Calculated properties

| formula | symmetry | system | theory | result |
|---|---|---|---|---|
| orthorhombic Li₂Rb₂TeSe | Imma | uniaxial strain ∥ [001]: +2% | mBEEF | E_strain 0.762 meV/atom; uniaxial stress σ (positive in tension) 0.405 GPa |
| cubic GaZnPdCu | F4̄3m | - | WC | calculated electronic band gap 0.00 eV |